Calculated properties

Task: estimate the rev-vdW-DF2 result for the surface reaction CH3C(C)NCHC(ads) + O(ads) → CH2C(C)NCHC(ads) + OH(ads) on Ni(111) (remark: not checked against measurements).
Answer: reaction energy (each species adsorbed separately) 0.78 eV

Task: estimate the HSE06 on r²SCAN geometries result for an O atom (bonded to 3 In and 1 Ga; 2.68 Å from the defect) at interstitial H (charge +1; as a hydroxyl; nearest metals In at 2.5 Å, In at 2.6 Å, In at 2.7 Å, In at 2.9 Å and In at 3.1 Å) in amorphous In-Ga-Zn oxide (In:Ga:Zn = 10:1:1) (remark: such values missed their lab check; a learned potential made the glass; includes a lasting rearrangement of the glass).
Answer: quadrupole coupling C_Q of ¹⁷O -2.29 MHz